Simulation summary

| Formula | Symmetry | Case | Method | Remark | Result |
|---|---|---|---|---|---|
| Ti2Ta2Cr | P-1 | - | optPBE-vdW | - | volume 16 Å³/atom |
| Ta3Mo2 | R-3m | - | HSE06 hybrid DFT | - | elastic constant C33 314.9 GPa; elastic constant C44 125.1 GPa; Poisson's ratio (Hill average) 0.338; longitudinal speed of sound in a polycrystal 4.920 km/s; transverse speed of sound in a polycrystal 2.434 km/s; elastic Debye temperature 317.2 K |
| MgRh3B | Pm-3m | - | LAK | - | density of states within about 0.2 eV of the Fermi level 0.701 states/eV per atom |
| V4In2CO | P-3m1 | - | HSE06 hybrid DFT | - | density of states within about 0.2 eV of the Fermi level 0.455 states/eV per atom |
| ZnMoO4 | P2/c | -3% biaxial strain in the (100) plane | DFT (PBEsol) | - | lowest optical phonon at the zone centre (negative if imaginary) 103.0 cm⁻¹ |
| SrCd2SnSi | I4mm | - | PET-OMAD-S (machine-learned potential) | - | lowest optical phonon at the zone centre (negative if imaginary) -27.57 cm⁻¹ |
| Rb2NaTcO4 | I-4 | - | MACE-MPA-0 (machine-learned potential) | - | volume 19 Å³/atom |
| Cd4HgSeTe4 | R3m | - | r2SCAN meta-GGA | - | formation energy -0.5 eV/atom |
| Ti4Mo | I4/m | - | SevenNet-l3i5 (machine-learned potential) | without LO-TO splitting | highest zone-center phonon frequency 196 cm-1 |
| Cs2MoF5 | P4/mmm | -0.75% biaxial strain in the (001) plane | PET-OMat-S (machine-learned potential) | not the ground state; without LO-TO splitting | highest zone-center phonon frequency 494 cm-1 |
| PbCdSn2Te3Se | Pmmm | - | r2SCAN meta-GGA | - | density 6.901 g/cm³; mean distance to the nearest neighbour 3.034 Å; lattice constant a 4.373 Å; lattice constant b 6.363 Å; lattice constant c 8.811 Å; mean distance from Se to its 6 nearest neighbours 3.055 Å |
| Ti4RhPd | P4/mmm | -1% biaxial strain in the (001) plane | r2SCAN meta-GGA | - | strain normal to the (001) plane 1.452 % |
| WMoSn | I4/mmm | +0.5% biaxial strain in the (001) plane | r2SCAN meta-GGA | - | density of states within about 0.2 eV of the Fermi level 0.302 states/eV per atom; energy relative to the unstrained cell 0.975 meV/atom; mean in-plane stress, positive in tension 1.705 GPa |
| Ca2ZnNi2 | Immm | +0.8% biaxial strain in the (100) plane | SevenNet-l3i5 (machine-learned potential) | - | energy relative to the unstrained cell 0.625 meV/atom; mean in-plane stress, positive in tension 0.632 GPa |
| YTaAl4 | F-43m | on the lattice of ScTaAl4 | HISS | - | calculated band gap 0.0 eV |
| SnGe5Si2 | Cmm2 | +4.5% biaxial strain in the (001) plane | HSE06 hybrid DFT | - | energy relative to the unstrained cell 37.25 meV/atom; mean in-plane stress, positive in tension 5.269 GPa |
| Mg2CdO3 | P-3m1 | at 2 GPa | r2SCAN meta-GGA | - | change in volume -1.209 % |
| Ti2Ru3RhAl2 | I-4m2 | - | vdW-DF3-opt1 | - | formation energy -0.9 eV/atom |
| SiTe2 | I-42d | - | r2SCAN meta-GGA | doubtful: two programs disagree under PBEsol | mean linear thermal expansion coefficient at 300 K 9.196 10⁻⁶/K; mean Grüneisen parameter at 300 K 0.425 |
| Ti3N4 | Pnma | - | r2SCAN meta-GGA | doubtful: two programs disagree under PBEsol | formation energy -1.6 eV/atom |
| Ba2NF | R-3m | at 8 GPa | r2SCAN meta-GGA | - | volume 20 Å³/atom |
| Y4CuIr3 | Im-3m | - | DFT-LDA | - | volume 19 Å³/atom |
| ScZrP2 | P4/mmm | - | SevenNet-0 (machine-learned potential) | without LO-TO splitting | highest zone-center phonon frequency 310 cm-1 |
| SnTiF6 | Fm-3m | - | r2SCAN meta-GGA | - | hole mass (harmonic mean over directions) 0.661 m_e |